Calculated properties

monoclinic V5Se8 [C2/m, no. 12] by r²SCAN+rVV10 -> formation energy -0.9 eV atom⁻¹
orthorhombic Pt2NiGe [Fmmm, no. 69] by r2SCAN -> formation energy -0.3 eV atom⁻¹
triclinic CsK15Bi8Cl40 [P1, no. 1] by HSEsol -> formation energy -1.6 eV atom⁻¹
rhombohedral BiZn8Sc15O32 [R-3m, no. 166] by HSE06 -> formation energy -2.9 eV atom⁻¹
BiGaO4 [Cmmm] by r2SCAN -> formation energy -1.3 eV atom⁻¹
hexagonal Ba3Zn5 [P63/mmc, no. 194] by r²SCAN+rVV10 -> formation energy -0.2 eV atom⁻¹
Chevrel-phase lead molybdenum sulfide by r2SCAN -> formation energy -0.8 eV atom⁻¹
cubic HfGa [Fm-3m, no. 225] by r2SCAN -> formation energy -0.2 eV atom⁻¹
orthorhombic SrCaNi2Zn2 [Pmc21, no. 26] by r2SCAN -> formation energy -0.1 eV atom⁻¹
trigonal GeSiTe3 [P-31m, no. 162] by r2SCAN -> formation energy -0.1 eV atom⁻¹
monoclinic Y4Pt3Si [P21/m, no. 11] by r2SCAN -> formation energy -1.2 eV atom⁻¹
Ti53CdC27N27 [P1] by r2SCAN -> formation energy -1.4 eV atom⁻¹
orthorhombic CaFeO(AsO4) [P212121, no. 19] by HSE06 -> formation energy -2.0 eV atom⁻¹
tetragonal MgGeTeO6 [P42nm, no. 102] by r2SCAN -> formation energy -1.8 eV atom⁻¹
orthorhombic MgZr2In5 [Pbam, no. 55] by r2SCAN -> formation energy -0.3 eV atom⁻¹
LiCuP [C2/m] by r2SCAN -> formation energy -0.4 eV atom⁻¹
monoclinic La2Ir2Si [C2/c, no. 15] by r2SCAN -> formation energy -0.9 eV atom⁻¹
tetragonal Pb2IBrF2 [P4/nmm, no. 129] by optB86b-vdW -> formation energy -1.7 eV atom⁻¹
orthorhombic zirconium diarsenide [Pnma, no. 62] by r2SCAN -> formation energy -1.0 eV atom⁻¹
tetragonal Pd5GeBi [P4/mmm, no. 123] by r2SCAN -> formation energy -0.4 eV atom⁻¹
triclinic SrMg8Cd7Te4Se12 [P1, no. 1] by HSEsol -> formation energy -1.0 eV atom⁻¹
SrAs2O6 [P-31m] by r2SCAN -> formation energy -1.9 eV atom⁻¹
cinnabar-type HgSe [P3221] by r²SCAN+rVV10 -> formation energy -0.3 eV atom⁻¹; vs observed: HgSe (F-43m): formation enthalpy -43.3 kJ/mol, or -0.224 eV/atom
zinc-blende InSb [F-43m] by HSE06+D3 -> formation energy -0.1 eV atom⁻¹; vs observed: formation enthalpy -30.5 kJ/mol (cubic, 298 K)
hexagonal Tl4Au6Se5 [P-62c, no. 190] by r2SCAN -> formation energy -0.3 eV atom⁻¹
trigonal ScGa8V7O24 [P-3m1, no. 164] by r²SCAN+U -> formation energy -2.4 eV atom⁻¹
monoclinic Mg2Si5N8 [Cc, no. 9] by r2SCAN -> formation energy -1.3 eV atom⁻¹
monoclinic Cd11V(CN2)12 [C2/m, no. 12] by B3LYP -> formation energy 0.0 eV atom⁻¹
ZrNbO4F [Cc] by r2SCAN -> formation energy -3.3 eV atom⁻¹
tetragonal CaLaAlO4 [I4mm, no. 107] by LDA -> formation energy -3.6 eV atom⁻¹
hexagonal Sc4SiTe3 [P63/mmc, no. 194] by r2SCAN -> formation energy -1.2 eV atom⁻¹
orthorhombic Y3AlO6 [Cmc21, no. 36] by r²SCAN+rVV10 -> formation energy -3.8 eV atom⁻¹